DFT results

Calculations on an O atom (bonded to 1 In, 1 Ga and 2 Zn; 2.93 Å from the defect) at interstitial H (charge -1; as H on metal; nearest metals Ga at 1.7 Å, Zn at 1.8 Å, Ga at 2.9 Å, Zn at 2.9 Å and Ga at 3.2 Å) in InGaZnO4 in the amorphous phase with LAK on r2SCAN geometries (remark: such values missed their lab check; a learned potential made the glass; usually not the lowest form at this charge) yield a C_Q (e²qQ/h) of ¹⁷O of 2.84 MHz.